At the rev-vdW-DF2 level, the formation of NH<sub>2</sub>NH* and H* from N<sub>2</sub>H<sub>4</sub>* on the Ir(111) slab with Cp preadsorbed at a surface density of 1.9 nm⁻² (1.61 nm² surface supercell) (remark: this method missed its lab check on clean surfaces' barriers; the layer has a lower arrangement that the search missed) shows an activation energy from the adsorbed reactant of 0.80 eV and a reverse activation energy relative to the separately adsorbed products of 1.02 eV. At the PBEsol level, an individual silicon adatom on the surface of monolayer 1T-HfSe<sub>2</sub> (remark: the same calculation in r2SCAN+rVV10 missed its lab check on barriers) shows a lowest hopping diffusion barrier of 0.606 eV. According to r2SCAN on r2SCAN+rVV10 geometries, a surface Si atom (bonded to 2 Si and Ge, and to N of the adsorbate; 0.7 Å below the adsorbate-free surface's top heavy atom) beside intact adsorbed NH3 on bare Si<sub>0.5</sub>Ge<sub>0.5</sub>(100) slab with surface dimers buckled in a p(2 × 2) pattern (surface coverage 0.82 nm⁻²) (remark: one random arrangement of the alloy) has a Bader charge on Si in the ground state of 0.23 e and a Bader charge on core-ionised Si, counting the hole's positive charge of -0.47 e. At the HSE06 ΔSCF on r2SCAN+rVV10 geometries level, a C atom (in C4H10AlO; bonded to H, O and 2 C) of the adsorbed product of the step O-H* + AlMe2(OiPr) → O-AlMe(OiPr)* + CH4 on OH-terminated β-Ga<sub>2</sub>O<sub>3</sub>(010) with 5.8 terminal and 5.8 bridging hydroxyls per nm² (surface coverage 0.73 nm⁻²) (remark: not checked against measurements; the product may have lower forms) shows a C 1s CLS (zero at C attached to H, O and 2 C in gas-phase Me2AlOiPr) of -0.47 eV. At the DD-PBE0 on HSE06 geometries level, the Zn<sub>Sn</sub> defect in rutile tin dioxide (P4<sub>2</sub>/mnm, #136) (charge +1, spin 3/2, about Cs symmetry, nucleus: Sn with 6 O at 2.02 to 2.18 Å, 3.7 Å from the atom with the most spin, mean of 2 alike) (remark: a lower, rearranged state exists) shows a local spin population from Voronoi analysis of -0.007 electrons. According to r2SCAN on HSE06 geometries, the Ga<sub>Ti</sub>-Vac<sub>O</sub> associate in rutile (titanium dioxide) (charge 0, spin 1/2, about C1 symmetry, nucleus: Ti with 6 O at 1.84 to 2.06 Å, 2.82 Å from the atom with the most spin) (remark: hardly checked against measurements for such a metal; the defect's images may have set the spin's place; the orbital term is left out, and may be large; in a test radical the isotropic part was over 25% off the all-electron value) has a ⁴⁷Ti anisotropic hyperfine coupling b (A∥ = a + 2b) of -1.61 MHz. According to G0W0@ωB97X-D3(BJ)//ωB97X-D3(BJ), gaseous In(OAc)3 (name: tris(acetato)indium) (remark: not checked against measurements) has a binding energy of occupied level 8, counted from the highest, with levels of like energy grouped of 16.1 eV, a binding energy of occupied level 9, counted from the highest, with levels of like energy grouped of 16.3 eV, a binding energy of occupied level 10, counted from the highest, with levels of like energy grouped of 16.8 eV, a binding energy of occupied level 11, counted from the highest, with levels of like energy grouped of 18.5 eV, a binding energy of occupied level 12, counted from the highest, with levels of like energy grouped of 18.9 eV and a binding energy of occupied level 13, counted from the highest, with levels of like energy grouped of 24.3 eV. According to PBEsol, ZnO (wurtzite), Cd content 8.33% of cation sites ((0001) film, ε<sub>xx</sub> = ε<sub>yy</sub> = +1%, single SQS cell (Zn<sub>44</sub>Cd<sub>4</sub>O<sub>48</sub>), lowest unconstrained switching pathway found, 48 f.u. switched) (remark: not checked against measurements) has a ferroelectric switching barrier of 53.3 meV per formula unit.